{"compound": "C4H14F2CoN2O6", "space_group": "P21/c", "method": "HSE06", "net magnetic moment μ [μB per atom]": 0.10}
{"compound": "Au7Ag2In2", "space_group": "C2/m", "system": "+0.5% uniaxial strain along [001]", "method": "r2SCAN", "average volume per atom [Å³ per atom]": 19.3}
{"compound": "SrNb2O6", "space_group": "P-31m", "method": "MN12-L", "median photon energy hν for optical transitions [eV]": 8.445}
{"compound": "PbZrO3", "space_group": "R-3c", "system": "+3% shear strain between [1-100] and [0001]", "method": "HSE06+BSE", "median photon energy hν for optical transitions [eV]": 5.953}